DFT results

We ran HSE12 on KNa2P in Pmmn (remark: doubtful) and found that its hole mass (harmonic mean over directions) is 1.139 m_e.
When a neutral Pd vacancy (next to 2 Co, 8 Fe and 3 Pd) in Fe4CoPdNi2 in Pm (48-atom cell) is calculated with DFT (PBEsol), the mean outward shift of the defect site's first shell of neighbours is -0.037 Å and the largest shift of a host atom is 0.098 Å.
We ran HSE06 hybrid DFT on the (101̄0) surface of Zn₂AgAu₂Ca in P3̄m1, no. 164 (film thickness 7.7 Å) (remark: doubtful: it includes the strain energy of another functional's geometry) and found that its surface energy is 1.05 J/m2.
We ran r2SCAN meta-GGA on neutral Ta_Mo (site 2 of 2) in Mo₂WTaN₄ in C2, no. 5 (24 atoms per supercell) and found that its density of states within about 0.4 eV of the Fermi level is 0.467 states/eV per atom.